r²SCAN gives an O atom (bonded to 1 In, 1 Ga and 1 Zn; 3.31 Å from the defect) at interstitial H (charge -1; as a hydroxyl; nearest metals Zn at 2.4 Å, In at 2.6 Å, In at 2.6 Å, Zn at 2.8 Å and In at 3.2 Å) in am-InGaZnO4 (remark: such values missed their lab check; a learned potential made the glass; it may ionize in a larger cell; metals trap two of the electrons, and in HSE06 such forms are almost never as stable as charge +1; includes a lasting rearrangement of the glass) a quadrupole coupling C_Q of ¹⁷O of -3.94 MHz and a field-gradient asymmetry η of 0.88.